Computed values

Compound  Symmetry  System  Functional  Remark  E − E(P$\bar{6}$m2 order, 38% unlike pairs) [meV per atom]
Ba3SeTe2  P-6m2  P-6m2 order with 19% unlike pairs  PBE  doubtful: it includes the strain energy of another functional's geometry  -12.17
K$_{3}$ClBr$_{2}$  #187  P$\bar{6}$m2 configuration, 19% heteroatomic pairs  PBE+D3(BJ)  doubtful: it includes the strain energy of another functional's geometry  1.563